Formula  Space group  Case  Theory  Remark  net magnetic moment μ [Bohr magnetons per atom]
FeCoGaSi  F-43m  (110) surface, 3.9 Å film  DFT (PBEsol)  -  0.53
Sr<sub>3</sub>Cr<sub>2</sub>O<sub>8</sub>(100) surface  C2  8.6 Å slab  DFT (PBEsol)  -  0.15
Ni<sub>5</sub>PtAl<sub>2</sub>  I4/mmm  -  HSE06 hybrid DFT  -  0.30
VPd7  I4/mmm  (100) surface, 9.7 Å film  r2SCAN meta-GGA  doubtful  0.10
η-Mn3N2  I4/mmm  (110) surface, 7.9 Å film  DFT (PBEsol)  not the ground state  1.27
TiAu2  I4/mmm  (101) surface, 9.5 Å film  DFT (PBEsol)  -  0.14
TiRhSi  -  slab cut parallel to the (100) plane, thickness ≈ 12 Å, Nb substituted for the outermost Ti  r2SCAN meta-GGA  -  0.09
CoNiCu<sub>2</sub>(11-20) surface  P-6m2  4.9 Å slab  DFT (PBEsol)  -  0.52
HNiOCl(010) surface  R3m  6.5 Å slab  HISS  -  0.50
CoPt<sub>2</sub>Ni(11-20) surface  R-3m  6.7 Å slab  HISS  -  1.00
CoCu<sub>2</sub>Al<sub>4</sub>  R-3m  -  r²SCAN+rVV10  -  0.14
WCo<sub>4</sub>Rh<sub>4</sub>  Cm  -  DFT-LDA  -  0.63
Ti<sub>3</sub>VO<sub>8</sub>  Immm  -  HSE06 hybrid DFT  -  0.08
VAu<sub>8</sub>(001) surface  I4/mmm  8.0 Å slab  HSE06 hybrid DFT  not the ground state  0.35
Y<sub>2</sub>FeAl<sub>6</sub>  Fm-3m  -  WC  doubtful  0.09
CuCo<sub>3</sub>Al<sub>2</sub>  P4/mmm  -  DFT-LDA  -  0.12
Fe2Pt3Al  Cmmm  (010) surface, 5.8 Å film  DFT (PBEsol)  -  1.13
PtCoGa  P-1  -  HSE06 hybrid DFT  -  0.61
V<sub>3</sub>CrPt<sub>4</sub>  I4/mmm  -  DFT (PBEsol)  doubtful  0.08
Mo2IrNiGe2  P-4m2  (001) surface, 18.9 Å film  r2SCAN meta-GGA  -  0.28
KRbReBr<sub>6</sub>  F-43m  -  r2SCAN meta-GGA  not the ground state  0.33
FeNb<sub>2</sub>S<sub>6</sub>  C2/m  atomically thin sheet, 2-layer-thick film  rVV10  -  0.23
Rb<sub>2</sub>NiBr<sub>5</sub>(100) surface  I4mm  7.4 Å slab  HISS  -  0.12
CdNiF<sub>4</sub>(010) surface  Cmmm  10.4 Å slab  r²SCAN+rVV10  -  0.33
LaMnRuP<sub>2</sub>(100) surface  I-4m2  6.0 Å slab  r2SCAN meta-GGA  -  0.61
Fe2Ga3  P-3m1  -  optB86b-vdW  -  0.78
TiAg<sub>2</sub>Al  P4/mmm  -  r2SCAN meta-GGA  -  0.31
Y<sub>2</sub>CoAg(110) surface  P4/mmm  7.1 Å slab  DFT (PBEsol)  -  0.00
Mn3FeCoPd2Ni  C2/m  -  BEEF-vdW  -  2.17
FeCo7  P-6m2  -  HSE06 hybrid DFT  -  1.94
Zr<sub>2</sub>VMnGe<sub>2</sub>  P-4m2  -  r2SCAN meta-GGA  doubtful  0.21
TiRhCoSn(110) surface  F-43m  4.4 Å slab  DFT-LDA  not the ground state  0.00